{"compound": "rubidium dibromoiodate", "space_group": "R-3m, no. 166", "method": "DFT (r2SCAN)", "mean atomic volume [A^3/atom]": 54.7}
{"compound": "carbon dioxide", "space_group": "P42/mnm, no. 136", "system": "at p = 2 GPa", "method": "DSH", "optical extinction coefficient at a wavelength of 589 nm": 0.000, "optical extinction coefficient at a wavelength of 193 nm": 0.000}
{"compound": "TaSn2S6", "space_group": "C2/m, no. 12", "method": "r²SCAN+D3(BJ)", "average DOS within approximately ±0.2 eV of the Fermi level [states/eV per atom]": 0.179, "Hill shear modulus [GPa]": 23.90, "modulus of elasticity (Hill average) [GPa]": 58.99, "Poisson's ratio (Voigt–Reuss–Hill average)": 0.234}
{"compound": "AuS2I", "space_group": "C2221, no. 20", "method": "rev-vdW-DF2", "mean atomic volume [A^3/atom]": 28.7}
{"compound": "ordered In0.4Al0.6As0.8Sb0.2", "space_group": "I-4m2, no. 119", "method": "DFT (r2SCAN)", "hole effective mass m_h* harmonically averaged over directions [m₀]": 0.181}
{"compound": "Fe4Co2PtNi3", "space_group": "Amm2, no. 38", "system": "at p = 12 GPa", "method": "DFT-PBEsol", "calculated VBM–CBM gap [eV]": 0.00}
{"compound": "C12H14N2O2Se4", "space_group": "P21/c, no. 14", "system": "lattice parameters set to C12H14N2O2S4 values", "method": "HSE06+D3", "calculated lowest direct band-gap energy E_dir [eV]": 1.732}
{"compound": "Ru6In5P", "space_group": "Immm, no. 71", "method": "DFT-PBEsol", "formation energy per atom [eV/atom]": 0.00}
{"compound": "Gd9ZnGa2", "space_group": "Cmmm", "method": "DFT-PBEsol", "mean atomic volume [A^3/atom]": 26.7}
{"compound": "ordered GaSCl0.5I0.5", "space_group": "Pmm2, no. 25", "system": "lattice parameters set to Cr2S2ClI values", "method": "rev-vdW-DF2", "mean nearest-neighbor separation [Å]": 2.446, "⟨d_NN⟩ (Ga site, 6-fold coordination) [Å]": 2.476}
{"compound": "Ti3Nb2Mo2", "space_group": "C2/m, no. 12", "method": "DFT-PBEsol", "bulk modulus B [GPa]": 169}
{"compound": "Au7In2Ga2", "space_group": "C2/m", "system": "at 10 GPa", "method": "hybrid DFT (HSE06)", "remark": "doubtful: the cell's symmetry or starting geometry may have kept it from a lower structure", "average DOS within approximately ±0.4 eV of the Fermi level [states/eV per atom]": 0.221}